compound & symmetry & system & method & remark & result \\
\hline
Si3N4 & P6_3/m & mode I cleavage on (11-20), β-Si3N4-type structure, a cut that shares one atomic plane's atoms between the two sides, with N outermost on both sides & r2SCAN meta-GGA & this cut was chosen for its relaxed work, and a flat one may break fewer bonds & largest atomic magnetic moment (at a rigid opening of 1.9 Å) 0.28 μB; largest atomic magnetic moment (at a rigid opening of 2.6 Å) 0.32 μB; largest atomic magnetic moment (at a rigid opening of 3.6 Å) 0.40 μB; largest atomic magnetic moment (rigidly separated, far apart) 0.42 μB \\
VSi2 & P6_222 & freestanding 0.21-nm-thick (0001)-oriented thin film, 1 atomic layer & r2SCAN meta-GGA & magnetic here, unlike the bulk, perhaps spuriously & largest atomic magnetic moment 2.70 μB; lowest atomic magnetic moment (negative if opposed to the largest) -0.02 μB; net sum of the atomic magnetic moments (per 3-atom cell) 2.66 μB \\
TiAl & P4/mmm & freestanding 0.7-nm-thick (110)-oriented thin film, indices of the four-atom cell, 5 atomic layers, both faces Al-terminated & r2SCAN meta-GGA & magnetic here, unlike the bulk, perhaps spuriously; functionals differ widely on its moments & largest atomic magnetic moment 0.60 μB; lowest atomic magnetic moment (negative if opposed to the largest) -0.03 μB; net sum of the atomic magnetic moments (per 5-atom cell) 1.17 μB \\
Nb & Im-3m & free-standing wire, 1.52 nm across and running along [100],, 33 atoms per repeat & RPBE on rescaled r²SCAN geometries & functionals differ widely on its moments; its moments gain little, and may vanish with more k-points & largest atomic magnetic moment 0.00 μB \\
Ta & Im-3m & free-standing 0.49 nm diameter [111] nanowire, 3 atoms per repeat & PBEsol on rescaled r²SCAN geometries & functionals differ widely on its moments & largest atomic magnetic moment 0.07 μB; lowest atomic magnetic moment (negative if opposed to the largest) 0.02 μB; net sum of the atomic magnetic moments (per 3-atom cell) 0.11 μB \\
Co & P63/mmc & cleavage through a sheet of interstitial H in the (0001) plane, 19.12 H per nm² or 1 per primitive cell of the plane, neutral cell, cut between atomic planes 1.98 Å apart & DFT (PBEsol) & - & largest atomic magnetic moment (rigidly separated, far apart) 1.76 μB \\
RuAl & Pm-3m & free-standing 1.05 nm thick (110) film, 5 atomic layers, with 7.9 H atoms/nm² adsorbed in an ordered layer on the top face & RPBE on rescaled r²SCAN geometries & functionals differ widely on its moments & largest atomic magnetic moment 0.00 μB \\
TiSi2 & Fddd & free-standing wire, 1 nm across and running along [001],, with a the shortest axis and c the longest, 48 atoms per repeat, as Ti16Si32 & r2SCAN meta-GGA & partly reconstructed from the ideal cut; magnetic here, unlike the bulk, perhaps spuriously; functionals differ widely on its moments & largest atomic magnetic moment 0.55 μB; lowest atomic magnetic moment (negative if opposed to the largest) -0.03 μB; net sum of the atomic magnetic moments (per 48-atom cell) 2.15 μB \\
Mo & Im-3m & free-standing 0.86 nm diameter [111] nanowire, 10 atoms per repeat & PBEsol on rescaled r²SCAN geometries & functionals differ widely on its moments & largest atomic magnetic moment 0.00 μB \\
MoP & P-6m2 & free-standing 0.58 nm diameter [2-1-10] nanowire, 6 atoms per repeat, as Mo3P3 & RPBE on rescaled r²SCAN geometries & functionals differ widely on its moments; its moments gain little, and may vanish with more k-points & largest atomic magnetic moment 0.00 μB \\
Pt & Fm-3m & free-standing 0.46 nm diameter [110] nanowire, 3 atoms per repeat & r²SCAN on rescaled PBEsol geometries & functionals differ widely on its moments; its moments gain little, and may vanish with more k-points; another spin state competes & largest atomic magnetic moment 0.75 μB; lowest atomic magnetic moment (negative if opposed to the largest) 0.56 μB; net sum of the atomic magnetic moments (per 3-atom cell) 2.06 μB \\
Rh & Fm-3m & free-standing 1.1 nm thick (111) film, 5 atomic layers & PBEsol on rescaled r²SCAN geometries & functionals differ widely on its moments & largest atomic magnetic moment 0.00 μB \\
Al3Ti & I4/mmm & freestanding 0.23-nm-thick (112)-oriented thin film, D022 structure, 1 atomic layer & r2SCAN meta-GGA & magnetic here, unlike the bulk, perhaps spuriously & largest atomic magnetic moment 1.67 μB; lowest atomic magnetic moment (negative if opposed to the largest) 0.02 μB; net sum of the atomic magnetic moments (per 4-atom cell) 1.77 μB \\
ZrN & Fm-3m & freestanding 0.66-nm-thick (111)-oriented thin film, 5 atomic layers, both faces Zr-terminated & RPBE on rescaled r²SCAN geometries & - & largest atomic magnetic moment 0.43 μB; lowest atomic magnetic moment (negative if opposed to the largest) -0.05 μB; net sum of the atomic magnetic moments (per 5-atom cell) 0.81 μB \\
Cu & Fm-3m & (111) cleavage through a layer of substitutional V on Cu sites, 4.52 V per nm² or 1 per 4 primitive cells of the plane, neutral cell, cut between atomic planes 2.06 Å apart & r2SCAN meta-GGA & - & largest atomic magnetic moment (at a rigid opening of 0.25 Å) 2.04 μB; largest atomic magnetic moment (at a rigid opening of 0.45 Å) 2.07 μB; largest atomic magnetic moment (at a rigid opening of 0.5 Å) 2.08 μB; largest atomic magnetic moment (at a rigid opening of 0.65 Å) 2.10 μB; largest atomic magnetic moment (at a rigid opening of 0.9 Å) 2.12 μB; largest atomic magnetic moment (at a rigid opening of 1.4 Å) 2.13 μB \\
NbAs & I41md & free-standing 0.59 nm thick (001) film, 4 atomic layers, unlike faces with the top one Nb-terminated & r2SCAN meta-GGA & magnetic here, unlike the bulk, perhaps spuriously & largest atomic magnetic moment 1.27 μB; lowest atomic magnetic moment (negative if opposed to the largest) -0.05 μB; net sum of the atomic magnetic moments (per 4-atom cell) 1.29 μB \\
Ir & Fm-3m & free-standing wire, 0.81 nm across and running along [111],, 24 atoms per repeat & RPBE on rescaled r²SCAN geometries & functionals differ widely on its moments & largest atomic magnetic moment 0.21 μB; lowest atomic magnetic moment (negative if opposed to the largest) -0.20 μB; net sum of the atomic magnetic moments (per 24-atom cell) 0.03 μB \\
CoAl & Pm-3m & free-standing 1.31 nm diameter [110] nanowire, 48 atoms per repeat, as Al24Co24 & r²SCAN on rescaled PBEsol geometries & - & largest atomic magnetic moment 1.68 μB; lowest atomic magnetic moment (negative if opposed to the largest) -0.89 μB; net sum of the atomic magnetic moments (per 48-atom cell) 10.13 μB \\
MoSi2 & I4/mmm & mode I cleavage on (103), C11b structure, cut between atomic planes 2.00 Å apart, with Mo and Si outermost on both sides & r2SCAN meta-GGA & r2SCAN probably overstates the clean faces' magnetism & largest atomic magnetic moment (rigidly separated, far apart) 0.26 μB \\
W & Im-3m & free-standing 0.8 nm diameter [110] nanowire, 14 atoms per repeat & RPBE on rescaled r²SCAN geometries & functionals differ widely on its moments & largest atomic magnetic moment 0.00 μB \\
TaP & I41md & free-standing 1.14 nm thick (001) film, 8 atomic layers, unlike faces with the top one Ta-terminated & PBEsol on rescaled r²SCAN geometries & functionals differ widely on its moments & largest atomic magnetic moment 0.00 μB \\
WSi2 & I4/mmm & free-standing 0.58 nm diameter [110] nanowire, 9 atoms per repeat, as W3Si6 & PBEsol on rescaled r²SCAN geometries & partly reconstructed from the ideal cut & largest atomic magnetic moment 0.22 μB; lowest atomic magnetic moment (negative if opposed to the largest) 0.00 μB; net sum of the atomic magnetic moments (per 9-atom cell) 0.57 μB \\
Ru & P6_3/mmc & freestanding 0.7-nm-thick (10-10)-oriented thin film, 6 atomic layers, both faces Ru-terminated and cut 0.78 Å above the next layer, with 8.7 N atoms/nm² adsorbed in an ordered layer on the top face & r2SCAN meta-GGA & magnetic here, unlike the bulk, perhaps spuriously; functionals differ widely on its moments & largest atomic magnetic moment 0.52 μB; lowest atomic magnetic moment (negative if opposed to the largest) -0.03 μB; net sum of the atomic magnetic moments (per 7-atom cell) 0.64 μB \\
CoSi & P2_13 & free-standing wire, 0.42 nm across and running along [110],, 8 atoms per repeat, as Co4Si4 & r2SCAN meta-GGA & partly reconstructed from the ideal cut; magnetic here, unlike the bulk, perhaps spuriously & largest atomic magnetic moment 1.69 μB; lowest atomic magnetic moment (negative if opposed to the largest) -0.03 μB; net sum of the atomic magnetic moments (per 8-atom cell) 5.93 μB \\